PBE run on strontium orthosilicate (space group No. 139) finished: E_f = -2.8 eV per atom; vs measured: Sr2SiO4 (phase not stated): formation enthalpy = -2304.5 kJ/mol (298 K)
PBE run on Ca₃CSb (space group No. 221) finished: E_f = -0.4 eV per atom
r2SCAN run on TaBa₂O₃N (space group No. 63) finished: E_f = -2.8 eV per atom
PBE run on Sc₂CuRbTe₄ (space group No. 63) finished: E_f = -1.0 eV per atom